Calculated properties

We ran PBEsol on a periodic stack of TiO2 and SnO2 (001) layers sharing one rutile lattice (2 and 1 cation planes in turn, stress-free) (remark: not checked against measurements; the rutile cell can't hold a distortion that may lower it) and found that its energy with respect to 0.667 rutile TiO2 + 0.333 rutile SnO2 is 93.3 meV per formula unit.